First-principles data

Calculations on a neutral germanium interstitial (Ge_i) in diamond-cubic Ge (Fd-3m, No. 227) (32-atom simulation cell) with DFT (PBEsol) yield a largest displacement magnitude among host-lattice atoms of 0.156 Å.
With r2SCAN meta-GGA, we obtain for Ni2LaP2 (I4/mmm, No. 139) a ΔEf of -1.1 eV atom⁻¹.